Calculated properties

According to PBEsol, monoclinic Cd$_5$STe$_2$Se$_2$ (space group C2/m) (remark: doubtful: the cell and its end members may not have kept one structure) has an energy of mixing from Cd5SSe4 and Cd5STe4 in the I4/m structure of 12.78 meV/atom.